DFT results

Task: estimate the HSE06 ΔSCF on r2SCAN+rVV10 geometries result for a Cl atom (bonded to Cl, and to Hf of the surface) of intact adsorbed Cl2 on clean (-111)-oriented monoclinic HfO2 surface (coverage 0.76 per nm²) (remark: its lab check passed, but had no case like this; at best metastable, as a reacted form is lower; less sure, as electrons probably drifted into a level that the hole pulls down).
Answer: EB(Cl 2p3/2) (adsorbate-free surface E_vac = 0, calibrated to one experimental line) 206.71 eV